DFT-r2SCAN run on monoclinic HfO2 (P21/c), Zr on Hf's site next to interstitial H, net spin 1 μB at charge 0 and 0 μB at charge -1, in a metastable form at charge 0 (remark: one charge is never the lowest (negative U)) finished: mass-weighted lattice relaxation ΔQ between the 0 and -1 charge states = 3.13 amu^½ Å, largest atomic displacement between the 0 and -1 charge states = 0.51 Å